Calculated properties

Calculations on a vacancy on the O sublattice neighboring Sn incorporated on the Zn sublattice (V(O)–Sn(Zn)) in wurtzite ZnO (ground-state configuration in each charge state) with DD-r2SCAN (remark: not checked against measurements) yield a minimum principal component of the elastic dipole tensor, charge state +2, Fermi level at the valence band maximum (positive for expansion) of 8.1 eV, a second-largest principal value of the elastic dipole tensor P_ij at q = +2 with the Fermi level at the valence band edge (positive sign for expansion) of 10.3 eV and a highest elastic dipole principal value for the defect with charge +2, Fermi level at the top of the valence band (expansion positive) of 10.8 eV.
Calculations on P incorporated on the C sublattice neighboring Mg incorporated on the Si sublattice (P(C)–Mg(Si)) in 4H-SiC (ground-state configuration in each charge state) with hybrid DFT (HSE06) (remark: not checked against measurements) yield a minimum principal component of the elastic dipole tensor, charge state -1, Fermi level at the valence band maximum (positive for expansion) of 21.9 eV, a second-largest principal value of the elastic dipole tensor P_ij at q = -1 with the Fermi level at the valence band edge (positive sign for expansion) of 28.3 eV and a highest elastic dipole principal value for the defect with charge -1, Fermi level at the top of the valence band (expansion positive) of 28.3 eV.
With DD-r2SCAN, we obtain for Hf on Al's site next to interstitial H in θ-Al2O3 (C2/m) (in its lowest form at each charge) (remark: not checked against measurements) a lowest eigenvalue of the elastic dipole tensor in charge state 0 (positive for lattice expansion) of 14.1 eV, an intermediate principal elastic dipole component, charge 0 (sign convention: positive = expansive) of 20.5 eV and a largest principal value of the elastic dipole tensor in charge state 0 (positive for lattice expansion) of 21.4 eV.
With DFT (PBEsol), we obtain for a vacancy on the O sublattice neighboring S incorporated on the O sublattice (V(O)–S(O)) in rhombohedral LaAlO3 (ground-state configuration along the migration path) (remark: rough, as the host's stress is far from linear; a rival form or path lies close; not checked against measurements) a minimum principal component of the elastic dipole tensor, charge state +2, Fermi level at the valence band maximum (positive for expansion) of 13.9 eV, a second-largest principal value of the elastic dipole tensor P_ij at q = +2 with the Fermi level at the valence band edge (positive sign for expansion) of 18.9 eV and a highest elastic dipole principal value for the defect with charge +2, Fermi level at the top of the valence band (expansion positive) of 26.1 eV.
With DD-r2SCAN, we obtain for Zn incorporated on the Ga sublattice neighboring Fe incorporated on the Ga sublattice (Zn(Ga)–Fe(Ga)) in beta-Ga2O3 (C2/m, #12) (ground-state configuration in each charge state) (remark: the spin is unsure; the supercell may bias an open shell's anisotropy; not checked against measurements) a minimum principal component of the elastic dipole tensor, charge state +1, Fermi level at the valence band maximum (positive for expansion) of -2.1 eV, a second-largest principal value of the elastic dipole tensor P_ij at q = +1 with the Fermi level at the valence band edge (positive sign for expansion) of -1.4 eV and a highest elastic dipole principal value for the defect with charge +1, Fermi level at the top of the valence band (expansion positive) of 2.2 eV.
Calculations on Ta incorporated on the Hf sublattice neighboring Sr incorporated on the Hf sublattice (Ta(Hf)–Sr(Hf)) in monoclinic HfO2 (ground-state configuration in each charge state) with DFT (r2SCAN) (remark: not checked against measurements) yield a minimum principal component of the elastic dipole tensor, charge state -1, Fermi level at the valence band maximum (positive for expansion) of 7.8 eV, a second-largest principal value of the elastic dipole tensor P_ij at q = -1 with the Fermi level at the valence band edge (positive sign for expansion) of 13.2 eV and a highest elastic dipole principal value for the defect with charge -1, Fermi level at the top of the valence band (expansion positive) of 19.2 eV.
Calculations on interstitial H neighboring Ca incorporated on the Y sublattice (H(i)–Ca(Y)) in bixbyite Y2O3 (ground-state configuration in each charge state) with HSEsol (remark: the supercell may bias an open shell's anisotropy; not checked against measurements) yield a minimum principal component of the elastic dipole tensor, charge state +1, Fermi level at the valence band maximum (positive for expansion) of 3.3 eV, a second-largest principal value of the elastic dipole tensor P_ij at q = +1 with the Fermi level at the valence band edge (positive sign for expansion) of 3.6 eV and a highest elastic dipole principal value for the defect with charge +1, Fermi level at the top of the valence band (expansion positive) of 9.4 eV.
Calculations on a vacancy on the Sn sublattice neighboring Nb incorporated on the Sn sublattice (V(Sn)–Nb(Sn)) in cassiterite (SnO2) (ground-state configuration in each charge state) with hybrid DFT (HSE06) (remark: the supercell may bias an open shell's anisotropy; not checked against measurements) yield a minimum principal component of the elastic dipole tensor, charge state -2, Fermi level at the valence band maximum (positive for expansion) of 2.0 eV, a second-largest principal value of the elastic dipole tensor P_ij at q = -2 with the Fermi level at the valence band edge (positive sign for expansion) of 7.1 eV and a highest elastic dipole principal value for the defect with charge -2, Fermi level at the top of the valence band (expansion positive) of 13.8 eV.